DFT results

Q: What does r2SCAN+D3(BJ) give for ReSSe in P3m1?
A: The mean density of states in a window of roughly ±0.2 eV centred on E_F is 0.932 states/eV per atom.

Task: estimate the PBEsol result for Y2NP in P4/nmm (pressure: 2 GPa).
Answer: mean density of states in a window of roughly ±0.2 eV centred on E_F 0.119 states/eV per atom

Task: estimate the PBEsol result for ZrScTi2Ni8Ga4 in I4/mmm.
Answer: formation energy from the elements -0.59 eV/atom

Task: estimate the PBEsol result for Ta2Ni2Au in P4/mbm.
Answer: mean density of states in a window of roughly ±0.2 eV centred on E_F 0.920 states/eV per atom

Task: estimate the PBEsol result for Bi6In2N in Fm-3m.
Answer: formation energy from the elements 0.31 eV/atom

Task: estimate the HSEsol result for CsNa2As in Fm-3m.
Answer: electron band mass 0.12 m₀

Q: What does r2SCAN give for ordered AlP0.2As0.8 in R-3m (uniaxial [0001] strain of +2.4%)?
A: The volume is 17.9 Å3/atom.

Task: estimate the PBEsol result for CeSeF in P4/nmm (at the lattice parameters of CeSF).
Answer: magnetization M 0.30 μB per atom